Crystal & Case & Theory & Vibrational zero-point correction to ΔE_ads of the unreacted molecule [eV] & ZPE(product) − ZPE(separated reactants) [eV] \\
\hline
(0001) surface of β-Si3N4 terminated by F (6.0 nm⁻²) and NH (6.0 nm⁻²) & etch step (*N)2(*NH)SiF + CF4(g) → (*N)2SiF2 + *NH(CF3) (CF4 breaking the Si-N back bond (to *NH)), 1.50 nm² cell & r2SCAN+rVV10 & 0.01 & 0.05 \\